Calculated properties

Crystal, Case, Functional, Remark, Intrinsic-atomic-orbital (IAO) charge of N (ground state) [e]
GaN with Si3N4 films on its polar faces, N atom (bonded to 2 Si at 1.63 to 1.65 Å with an angle of 117°; 2.7 Å from the defect's centre; 3.5 Å into the amorphous Si3N4 from the interface at the Ga face (0001) of GaN) at an N vacancy (charge -1; 5.1 Å into the amorphous Si3N4 from the interface at the Ga face (0001) of GaN) in a stack, HSE06, one small model of the interface; includes a wider rearrangement of the stack; atoms move off their sites; a lower structure may be missing, -1.17
Al2O3 on Al0.25Ga0.75N(0001), N atom (bonded to 3 Al at 1.89 to 1.90 Å; 0.0 Å from the defect's centre; 1.3 Å into the Al0.25Ga0.75N from the interface at the N face (000-1) of Al0.25Ga0.75N) at an N dangling bond (backed by three Al) (charge +1; spin moment 2 μB; 1.3 Å into the Al0.25Ga0.75N from the interface at the N face (000-1) of Al0.25Ga0.75N) in a stack, HSE06, one small model of the interface; the glass has partly ordered, -0.73
Al0.25Ga0.75N grown pseudomorphically on GaN(0001), N atom (bonded to 4 Ga at 1.91 to 1.97 Å; 2.6 Å from the defect's centre; 1.6 Å into the GaN from the interface at the Ga face (0001) of GaN) at an N vacancy with added F (charge 0; 2.2 Å into the GaN from the interface at the Ga face (0001) of GaN) in a stack, HSE06, one small model of the interface; the alloy is an ordered stand-in, -0.86
SiO2/GaN(1-100), N atom (bonded to 4 Ga at 1.88 to 2.01 Å; 3.3 Å from the defect's centre; 3.4 Å into the GaN from the interface) at an N vacancy (charge +3; 4.4 Å into the GaN from the interface) in a stack, HSE06, one small model of the interface, -0.84
SiO2 on the polar faces of Al0.25Ga0.75N, N atom (bonded to 1 Al at 1.88 Å and 2 Ga at 1.92 to 1.93 Å; 0.0 Å from the defect's centre; 1.1 Å into the Al0.25Ga0.75N from the interface at the N face (000-1) of Al0.25Ga0.75N) at an N dangling bond (backed by two Ga and one Al) (charge 0; spin moment 1 μB; 1.1 Å into the Al0.25Ga0.75N from the interface at the N face (000-1) of Al0.25Ga0.75N) in a stack, HSE06, one small model of the interface, -0.62
SiO2 with an underlying Si3N4 layer, N atom (bonded to 2 Si at 1.61 to 1.64 Å with an angle of 117°; 0.0 Å from the defect's centre; 4.4 Å into the amorphous Si3N4 from the interface) at an N dangling bond (backed by two Si) (charge -1; 4.4 Å into the amorphous Si3N4 from the interface) in a stack, HSE06, one small model of the interface, -1.17